Compound, Space group, System, Theory, Median mean free path of heat-carrying phonons [nm], Median velocity of the phonons responsible for heat conduction [km/s], Median heat-carrier lifetime [ps]
tetragonal strontium magnesium molybdate, -, T = 300 K, r2SCAN meta-GGA, 2.1, 2.7, 0.92
SnSiF6, "C2/c, No. 15", T = 300 K, r2SCAN meta-GGA, 3.4, 1.8, 2.2
Ca3ZnGe5O14, P321, at 300 K, r2SCAN meta-GGA, 2.8, 2.0, 1.4
calcium indate (CaIn2O4), "Pnma, No. 62", T = 300 K, r2SCAN meta-GGA, 13, 3.0, 4.3
ScAsO3, "R3m, No. 160", T = 600 K, r2SCAN meta-GGA, 36, 2.9, 12
Pd25Ge9, "P-3, No. 147", T = 300 K, r2SCAN meta-GGA, 3.6, 1.4, 2.3
mullite-type Bi2Fe4O9, -, T = 600 K, r2SCAN+U, 27, 2.2, 9.0
Na2Cu2ZrS4, "C2/m, No. 12", T = 300 K, r2SCAN meta-GGA, 12, 2.8, 4.3
Y2Ni2O7, Fd-3m, at 300 K, r2SCAN+U, 84, 4.1, 19
lutetium pyrosilicate (Lu2Si2O7), "P21/c, No. 14", T = 300 K, r2SCAN meta-GGA, 66, 2.9, 21
Sr5V3O12(O2), "P63/m, No. 176", T = 300 K, r2SCAN meta-GGA, 4.9, 2.7, 2.1
NbSe2Br2, C2/m, at 300 K, r2SCAN+rVV10, 48, 2.2, 19
BaLaON, "Pca21, No. 29", T = 300 K, r2SCAN meta-GGA, 25, 2.2, 12
breyite (CaSiO3), P-1, at 300 K, r2SCAN meta-GGA, 19, 3.3, 4.8
MnGa2SeS3, P1, at 300 K, r2SCAN meta-GGA, 110, 2.5, 44
tantalum digermanide (TaGe2), "P6222, No. 180", T = 300 K, r2SCAN meta-GGA, 43, 2.8, 16
CaSe2, I4/mcm, at 300 K, r2SCAN meta-GGA, 15, 2.5, 5.9
RbLuSe2, R-3m, at 600 K, r2SCAN+rVV10, 9.3, 1.7, 5.3
Ti(AsO4)F, "C2/c, No. 15", T = 600 K, r2SCAN meta-GGA, 5.1, 3.0, 1.9
BaGd2S4, "Pnma, No. 62", T = 600 K, r2SCAN+rVV10, 18, 2.2, 7.6
Y3Mg2TiS8, "R-3m, No. 166", T = 600 K, r2SCAN meta-GGA, 52, 2.8, 15
Li2CuO2, Immm, at 600 K, r2SCAN meta-GGA, 14, 3.7, 3.4
BaNiCr2O8, R-3, at 300 K, r2SCAN+U, 16, 2.3, 5.9
AlCrMoO6, "P42nm, No. 102", T = 600 K, r2SCAN+U, 21, 4.3, 3.8